DFT results

formula; symmetry; system; experimental value; method; polycrystalline shear wave velocity [km/s]; Debye temperature Θ_D from the average sound velocity [K]
Zn2STe; P-4m2; +1.5% biaxial strain in the (001) plane; -; GGA-PBEsol; 2.320; 268.8
BrCl3Rb4; Pm-3m; -; -; PET-OMAD-S (machine-learned potential); 1.631; 163.2
indium gallium nitride In2GaN3; P-3m1; +2% (0001) biaxial strain; -; GGA-PBEsol; 2.704; 397.1
cobalt hafnium zirconium silicide Co4HfZrSi4; Cmmm; -; -; PET-OMAD-S (machine-learned potential); 3.653; 513.4
B2NP; P-4m2; -; -; LDA; 8.269; 1324
cadmium sulfide CdS; P63/mmc; -; "CdS (hexagonal, P63mc): Debye temperature = 215 K; CdS (hexagonal, point group 6mm, P63mc): transverse speed of sound = 1800 m/s (single crystal, shear mode)"; PBE+D3(BJ); 1.614; 198.6
Ca2STe; P4/mmm; -; -; PET-OMAD-S (machine-learned potential); 2.878; 316.5
K4H3Br; Pm-3m; -; -; GGA-PBEsol; 2.318; 252.4
BrIO6Rb2; R3m; -; -; LDA; 2.163; 281.4
Sc3TiRu4 intermetallic; Im-3m; -; -; GGA-PBEsol; 3.101; 415.2
B2PSb; R3m; +2% biaxial strain in the (0001) plane; -; GGA-PBEsol; 4.647; 614.1
niobium molybdenum boride NbMo2B6; R-3m; -; -; PET-OMAD-S (machine-learned potential); 4.793; 767.3